{"formula": "orthorhombic perovskite calcium ruthenium trioxide", "case": "(100) face, thickness t = 8.3 Å", "xc": "r2SCAN", "surface energy [J/m2]": 1.44}
{"formula": "HfZr2CN2", "sg": "P-3m1", "case": "P on the C site, sublattice concentration 1/4", "xc": "AM05", "density of states within about 0.4 eV of the Fermi level [states/eV per atom]": 0.305}
{"formula": "ordered Hf0.5Zr0.5Si", "sg": "Pmc21", "case": "(010) face, thickness t = 15.9 Å", "xc": "PBE", "work function [eV]": 3.86}
{"formula": "intermetallic HgAg3", "sg": "Pm-3m", "xc": "LDA", "density of states within about 0.2 eV of the Fermi level [states/eV per atom]": 0.251, "mean Fermi velocity [10⁵ m/s]": 13.28}